{"compound": "ErMg2", "space_group": "P63/mmc", "method": "DFT-r2SCAN", "remark": "metallic, and in good metals electrons carry most of the heat", "bulk/shear modulus ratio": 1.75, "longitudinal elastic wave velocity (v_l) [km/s]": 4.16, "transverse sound velocity [km/s]": 2.37, "Debye velocity [km/s]": 2.64, "Debye temperature θ_D [K]": 267, "minimum lattice contribution to the thermal conductivity [W m-1 K-1]": 0.57}
{"compound": "ScAlCr2O6", "space_group": "R3", "method": "r2SCAN+U", "bulk/shear modulus ratio": 1.94, "longitudinal elastic wave velocity (v_l) [km/s]": 9.15, "transverse sound velocity [km/s]": 5.06, "Debye velocity [km/s]": 5.64, "Debye temperature θ_D [K]": 782, "minimum lattice contribution to the thermal conductivity [W m-1 K-1]": 2.3}
{"compound": "Hg3Se2Br2", "space_group": "C2/m", "method": "r2SCAN+rVV10", "bulk/shear modulus ratio": 2.98, "longitudinal elastic wave velocity (v_l) [km/s]": 2.22, "transverse sound velocity [km/s]": 1.07, "Debye velocity [km/s]": 1.20, "Debye temperature θ_D [K]": 117, "minimum lattice contribution to the thermal conductivity [W m-1 K-1]": 0.26}
{"compound": "K3SbSe3", "space_group": "P213", "method": "r2SCAN+rVV10", "bulk/shear modulus ratio": 1.74, "longitudinal elastic wave velocity (v_l) [km/s]": 2.93, "transverse sound velocity [km/s]": 1.67, "Debye velocity [km/s]": 1.86, "Debye temperature θ_D [K]": 173, "minimum lattice contribution to the thermal conductivity [W m-1 K-1]": 0.34}